| crystal | symmetry | functional | absorption cross section per particle volume (C_abs/V) for a small sphere immersed in water, 400 to 700 nm [μm²/μm³] | absorption cross section per particle volume (C_abs/V) for a small sphere immersed in water, 700 to 1350 nm [μm²/μm³] |
|---|---|---|---|---|
| La2Ag3InAl4 | P-4m2, no. 115 | r2SCAN meta-GGA | 17 | 7.1 |